DFT results

Sc$_2$Mo (No. 129) by r2SCAN -> electrons per atom (filled shells, Sc 3d) 1.8, band centre from the Fermi level (filled shells, Sc 3d) -1.09 eV, electrons per atom (filled shells, Mo 4d) 5.4, band centre from the Fermi level (filled shells, Mo 4d) -2.06 eV
Y$_4$C$_2$SbS (No. 187) by r2SCAN -> states at Fermi level with spin-orbit coupling 0.15 per eV per atom